Task: estimate the DD-PBE0 on HSE06 geometries result for the S–vacancy pair (Vac_Si–S_Si) in Si-I (charge -1, spin 1/2, about Cs symmetry, nucleus: Si with 4 Si at 2.36 to 2.40 Å, 4.14 Å from the atom with the most spin, mean of 2 alike) (remark: sensitive to the k-mesh; rough, as it's sensitive to the k-mesh; the isotropic part lacks core polarization).
Answer: isotropic hyperfine interaction with the ²⁹Si nucleus -26.6 MHz and axial component b of the ²⁹Si hyperfine tensor (A∥ = a + 2b) -3.64 MHz

Task: estimate the PBEsol on HSE06 geometries result for an O–vacancy defect pair (O_i–Vac_Si) in 4H-SiC (4H polytype, charge +1, spin 1/2, on the hexagonal site of Si, about Cs symmetry, nucleus: Si with 4 C at 1.88 to 1.89 Å, 4.59 Å from the atom with the most spin) (remark: a lower, rearranged state exists; the isotropic part lacks core polarization).
Answer: isotropic hyperfine interaction with the ²⁹Si nucleus -5.74 MHz and axial component b of the ²⁹Si hyperfine tensor (A∥ = a + 2b) -1.38 MHz